Simulation summary

| Crystal | Symmetry | System | Functional | Formation energy [eV] |
|---|---|---|---|---|
| D019 Co<sub>3</sub>Pt | P6<sub>3</sub>/mmc, no. 194 | B<sub>i</sub><sup>×</sup>, 24-atom simulation cell, with respect to the elemental phases | PBEsol | 0.78 |